Calculations on F on O's site in cubic Sc2O3 (Ia-3) (net spin 1 μB at charge 0 and 0 μB at charge -1) with HSE (remark: such barriers missed their lab check, and real ones can be far lower) yield a classical electron-capture energy barrier from the crossing of the configuration-coordinate curves, initial charge 0 of 0.10 eV and a Marcus barrier for electron capture in charge state 0 of 0.10 eV.
Calculations on Ge replacing Hf in zircon-type hafnium silicate (total magnetic moment 0 μB for q = 0 and 1 μB for q = -1) with DD-r2SCAN (remark: one charge is never the lowest (negative U); from an extrapolated curve; such barriers missed their lab check, and real ones can be far lower) yield a classical electron-capture energy barrier from the crossing of the configuration-coordinate curves, initial charge 0 of 0.44 eV.